Formula & Symmetry & Case & Functional & Result \\
\hline
Mg$_{2}$HfIn & No. 123 & Ge$_{\mathrm{In}}$ defect, 1 in 8 & N12 & substitution energy E$_{sub}$ -0.5 eV \\
CaIn$_{2}$PbBr$_{6}$ & No. 146 & neutral V$_{\mathrm{In}}$ defect (site 2 of 2), 30-atom cell & LAK & calculated largest energy gap near the Fermi level 1.631 eV; calculated HOMO-LUMO gap 0.838 eV \\